Simulation summary

[r²SCAN] (42-61) twin grain boundary in hcp ruthenium: shortest Ru–Ru interatomic distance = 2.39 angstrom